Calculated properties

Y2InN3 [I4/mmm], neutral antisite yttrium on the indium sublattice, pure-element reservoirs, 30-atom supercell by RPBE (remark: doubtful: it includes the strain energy of another functional's geometry) → formation energy E_f -3.88 eV
ScAlIn2O6 [R3] by PBE → m_e* 0.29 m₀
GeSiO4 [C2221], N substituting for O (site 2 of 2), 1 in 16 by SCAN → net spin magnetization integrated over the cell 1 μ_B, largest atomic spin magnetic moment 0.613 μ_B
ordered Mg0.5Zn0.5(001) surface [C2/m], 4.6 Å thick by PBE → E_surf 0.77 J/m^2